{"compound": "O vacancy with 2 N in place of 2 O beside it near the interface of orthorhombic HfO2(100) on amorphous SiO2", "system": "in orthorhombic HfO2, 0.3 Å from interface 1", "method": "TASK", "remark": "one site in one model; the defect moves or rebonds away from this site; includes a wider rearrangement of the stack; the same calculation in HSE06 missed its lab check", "defect charge transition energy (+3/0) above the valence band edge of orthorhombic HfO2 [eV]": 1.12, "defect charge transition energy (0/-2) above the valence band edge of orthorhombic HfO2 [eV]": 4.63}
{"compound": "missing oxygen atom near the interface of o-HfO2(100) on a-Al2O3", "system": "5.8 Å inside o-HfO2 from interface #2, site with 3 Hf neighbours", "method": "HISS", "remark": "one site in one model; the same calculation in HSE06 missed its lab check", "defect charge transition energy (+2/+1) above the valence band edge of orthorhombic HfO2 [eV]": 4.29, "defect charge transition energy (+1/0) above the valence band edge of orthorhombic HfO2 [eV]": 4.80, "defect charge transition energy (0/-2) above the valence band edge of orthorhombic HfO2 [eV]": 6.17}